Computed values

With r²SCAN+rVV10, we obtain for an α-In2Se3-type monolayer of In2Se2Te (Se-In-Se-In-Te from the bottom) (the polar form is the one with its fourfold metal below, uniform polarization reversal at fixed lattice, starting with the fourfold metal below and sixfold above, s is the path length over all atoms) (remark: not checked against measurements; rough, as the gap is nearly or fully closed) an energy relative to the start at s = 2.72 Å of 68.4 meV per 5-atom cell, an energy relative to the start at s = 3.12 Å of 66.6 meV per 5-atom cell, an energy relative to the start at s = 3.52 Å of 60.2 meV per 5-atom cell, an energy relative to the start at s = 3.91 Å of 45.4 meV per 5-atom cell, an energy relative to the start at s = 4.29 Å of 24.7 meV per 5-atom cell and an energy relative to the start at s = 4.68 Å of 6.1 meV per 5-atom cell.